First-principles data

| Crystal | System | Functional | Remark | Core-level C 1s binding-energy shift (relative to C bonded to 3 C in gaseous benzaldehyde) [eV] |
|---|---|---|---|---|
| dried a-SiO2 with strained, exposed Si atoms and 1.4 free OH groups per nm² | C atom (bonded to 3 C) of intact adsorbed benzaldehyde, areal coverage of 0.69 per square nanometer | HSE06 ΔSCF on r2SCAN+rVV10 geometries | not checked against measurements; one small patch, and a learned potential made the glass; the surface is metastable, as it has a lower form; at best metastable, as a reacted form is lower | 0.85 |